Calculated properties

crystal	space group	system	method	result
YTl2InBr6	R3	-	DFT (r2SCAN)	unit-cell edge length a 8.152 Å; c-axis length 20.10 Å
Sc₃RhAl₃Sn₂	-	(101̄0)-oriented film, about 12 Å thick (on the ordered crystal's own axes), with Er for the outermost Sc	DFT-PBEsol	workfunction 3.20 eV
Sr5Cu2O8	I4/mmm	Ba substituting for Sr (site 2 of 2), 1 in 15	SevenNet-l3i5 (machine-learned potential)	ΔE_sub 0.75 eV
Ag₂SeS₃Ta₂O₁₄	Pm	-	HSE06+D3	mean atomic volume 14.3 Å^3/atom